Simulation summary

crystal; symmetry; functional; spin polarization of the current (negative for minority spin) [%]; minimum directional plasma frequency [eV]; plasma frequency maximized over polarization directions [eV]; product of bulk resistivity and electron mean free path [10⁻¹⁶ Ω m²]; minimum ρλ over the transport axes [10⁻¹⁶ Ω m²]; resistivity–mean free path product along the least favorable axis [10⁻¹⁶ Ω m²]
Co₃GaHfTa; Cmc2₁; r²SCAN; 0.00; 1.20; 1.89; 29.3; 19.8; 40.1
RhTa; Pmma; r²SCAN; 0.00; 5.01; 6.71; 8.0; 6.5; 10.7